DFT results

| Compound | System | Functional | Remark | Result |
|---|---|---|---|---|
| SiO2/Si(001) system with nitrogen incorporation | Si atom (bonded to 3 O at 1.60 to 1.63 Å and 1 Se at 2.22 Å; bonded to the added Se; 2.2 Å into the amorphous SiO2 from the interface) at an N dangling bond (backed by two Si) with Se in place of the N (charge 0; 2.1 Å into the amorphous SiO2 from the interface) in a stack | HSE06 ΔSCF | atoms' shifts narrowly missed their lab check; one small model of the interface; the frozen core made Si's shifts 12% too large in test molecules | Si 2p core-level shift relative to the same atom in the defect-free structure -0.05 eV |
| Si | C(Si)–O(i) complex, charge 0, atom: Si with 1 O at 1.61 Å, 1 C at 1.95 Å and 2 Si at 2.39 Å, 1.6 Å from the defect | PBEsol ΔSCF on r2SCAN geometries | such values missed their lab check; one k-point can split like atoms by about 0.3 eV; the frozen core may make Si's shifts 10 to 20% too large | Si 2p BE shift vs. pristine crystal 1.07 eV |
| nitrided SiO2 film on the polar 4H-SiC surfaces | Si atom (bonded to 1 H at 1.75 Å and 3 C at 1.82 to 1.86 Å; bonded to the added H; 6.0 Å into the 4H-SiC from the interface at the Si face (0001) of 4H-SiC) at interstitial H (charge +1; 4.5 Å into the 4H-SiC from the interface at the Si face (0001) of 4H-SiC) in a stack | PBEsol ΔSCF on HSE06 geometries | atoms' shifts narrowly missed their lab check; one small model of the interface; the frozen core made Si's shifts 12% too large in test molecules | Si 2p core-level shift relative to the same atom in the defect-free structure 0.99 eV; Si 2p chemical shift due to initial-state effects, relative to the same atom in the defect-free system 1.08 eV; final-state contribution to the Si 2p core-level shift relative to the same atom without the defect -0.09 eV |